Computed values

With r2SCAN + spin-orbit coupling, we obtain for Mg3 O4 Zn1 in Pmmm a spin splitting of the valence band of 0.00 meV, a valence-band linear Rashba/Dresselhaus spin-splitting coefficient of 0.00 eV Å, a SOC-induced conduction-band spin splitting of 0.00 meV and a CB spin-splitting coefficient α of 0.00 eV Å.
With r2SCAN + spin-orbit coupling, we obtain for Mg3 O6 Se1 in R-3 a spin splitting of the valence band of 0.00 meV, a valence-band linear Rashba/Dresselhaus spin-splitting coefficient of 0.00 eV Å, a SOC-induced conduction-band spin splitting of 0.00 meV and a CB spin-splitting coefficient α of 0.00 eV Å.
With r2SCAN + spin-orbit coupling, we obtain for Al1 Ca3 Na3 P4 in P6_3mc a spin splitting of the valence band of 0.00 meV and a SOC-induced conduction-band spin splitting of 0.00 meV.
With r2SCAN + spin-orbit coupling, we obtain for K2 Nb1 O4 Tl1 in Fmm2 a spin splitting of the valence band of 0.00 meV and a SOC-induced conduction-band spin splitting of 270 meV.
With r2SCAN + spin-orbit coupling, we obtain for hilgardite-3A (Ca2B5O9Cl·H2O) in P1 a spin splitting of the valence band of 0.00 meV and a SOC-induced conduction-band spin splitting of 0.00 meV.
With r2SCAN + spin-orbit coupling, we obtain for orthorhombic GeS in Pnma a spin splitting of the valence band of 0.00 meV, a valence-band linear Rashba/Dresselhaus spin-splitting coefficient of 0.00 eV Å, a SOC-induced conduction-band spin splitting of 0.00 meV and a CB spin-splitting coefficient α of 0.00 eV Å.
With r2SCAN + spin-orbit coupling, we obtain for K3YSi2O7 in P63/mmc a spin splitting of the valence band of 0.00 meV, a valence-band linear Rashba/Dresselhaus spin-splitting coefficient of 0.00 eV Å, a SOC-induced conduction-band spin splitting of 0.00 meV and a CB spin-splitting coefficient α of 0.00 eV Å.
With r2SCAN + spin-orbit coupling, we obtain for K3Zn2F7 in I4/mmm a spin splitting of the valence band of 0.00 meV, a valence-band linear Rashba/Dresselhaus spin-splitting coefficient of 0.00 eV Å, a SOC-induced conduction-band spin splitting of 0.00 meV and a CB spin-splitting coefficient α of 0.00 eV Å.
With r2SCAN + spin-orbit coupling, we obtain for KBiIn2Cl6 in R3 a spin splitting of the valence band of 1 meV, a SOC-induced conduction-band spin splitting of 100 meV and a CB spin-splitting coefficient α of 0.42 eV Å.
With r2SCAN + spin-orbit coupling, we obtain for Cr1 O4 Zn1 in C2/m a spin splitting of the valence band of 0.00 meV, a valence-band linear Rashba/Dresselhaus spin-splitting coefficient of 0.00 eV Å, a SOC-induced conduction-band spin splitting of 0.00 meV and a CB spin-splitting coefficient α of 0.00 eV Å.
Calculations on PtSeS in C2/m with r2SCAN + spin-orbit coupling yield a spin splitting of the valence band of 0.00 meV, a valence-band linear Rashba/Dresselhaus spin-splitting coefficient of 0.00 eV Å, a SOC-induced conduction-band spin splitting of 0.00 meV and a CB spin-splitting coefficient α of 0.00 eV Å.
Calculations on Rb2TlAlO4 in I-4 with r2SCAN + spin-orbit coupling yield a spin splitting of the valence band of 24 meV and a SOC-induced conduction-band spin splitting of 0.00 meV.
With r2SCAN + spin-orbit coupling, we obtain for Se4 Sn1 Sr2 in P2_1/m a spin splitting of the valence band of 0.00 meV, a valence-band linear Rashba/Dresselhaus spin-splitting coefficient of 0.00 eV Å, a SOC-induced conduction-band spin splitting of 0.00 meV and a CB spin-splitting coefficient α of 0.00 eV Å.
With r2SCAN + spin-orbit coupling, we obtain for Bi2 Ra2 Zn1 in Ibam a spin splitting of the valence band of 0.00 meV, a valence-band linear Rashba/Dresselhaus spin-splitting coefficient of 0.00 eV Å, a SOC-induced conduction-band spin splitting of 0.00 meV and a CB spin-splitting coefficient α of 0.00 eV Å.
Calculations on Mg1 O12 Re2 Sr4 in R-3m with r2SCAN + spin-orbit coupling yield a spin splitting of the valence band of 0.00 meV, a valence-band linear Rashba/Dresselhaus spin-splitting coefficient of 0.00 eV Å, a SOC-induced conduction-band spin splitting of 0.00 meV and a CB spin-splitting coefficient α of 0.00 eV Å.
With r2SCAN + spin-orbit coupling, we obtain for Tl2AgGaF6 in Fm-3m a spin splitting of the valence band of 0.00 meV, a valence-band linear Rashba/Dresselhaus spin-splitting coefficient of 0.00 eV Å, a SOC-induced conduction-band spin splitting of 0.00 meV and a CB spin-splitting coefficient α of 0.00 eV Å.
Calculations on Cl4 Cs2 F2 Hf1 in C2/m with r2SCAN + spin-orbit coupling yield a spin splitting of the valence band of 0.00 meV, a valence-band linear Rashba/Dresselhaus spin-splitting coefficient of 0.00 eV Å, a SOC-induced conduction-band spin splitting of 0.00 meV and a CB spin-splitting coefficient α of 0.00 eV Å.
Calculations on C12H17NO4S in P2_1 with r2SCAN + spin-orbit coupling yield a spin splitting of the valence band of 0.00 meV and a SOC-induced conduction-band spin splitting of 0.00 meV.
Calculations on SrYAgTe2S in Cmcm with r2SCAN + spin-orbit coupling yield a spin splitting of the valence band of 0.00 meV, a valence-band linear Rashba/Dresselhaus spin-splitting coefficient of 0.00 eV Å, a SOC-induced conduction-band spin splitting of 0.00 meV and a CB spin-splitting coefficient α of 0.00 eV Å.
With r2SCAN + spin-orbit coupling, we obtain for Ga2 I4 Sr1 in C2/m a spin splitting of the valence band of 0.00 meV, a valence-band linear Rashba/Dresselhaus spin-splitting coefficient of 0.00 eV Å, a SOC-induced conduction-band spin splitting of 0.00 meV and a CB spin-splitting coefficient α of 0.00 eV Å.
With r2SCAN + spin-orbit coupling, we obtain for C15H8F3NO2 in Cc a spin splitting of the valence band of 0.00 meV and a SOC-induced conduction-band spin splitting of 0.00 meV.
Calculations on As4 Ba2 Li4 Sr1 in Immm with r2SCAN + spin-orbit coupling yield a spin splitting of the valence band of 0.00 meV, a valence-band linear Rashba/Dresselhaus spin-splitting coefficient of 0.00 eV Å, a SOC-induced conduction-band spin splitting of 0.00 meV and a CB spin-splitting coefficient α of 0.00 eV Å.
Calculations on Nb9 O25 P1 in C2 with r2SCAN + spin-orbit coupling yield a spin splitting of the valence band of 3 meV and a SOC-induced conduction-band spin splitting of 0.00 meV.
With r2SCAN + spin-orbit coupling, we obtain for O4 Pb1 Se1 in I4_1/a a spin splitting of the valence band of 0.00 meV, a valence-band linear Rashba/Dresselhaus spin-splitting coefficient of 0.00 eV Å, a SOC-induced conduction-band spin splitting of 0.00 meV and a CB spin-splitting coefficient α of 0.00 eV Å.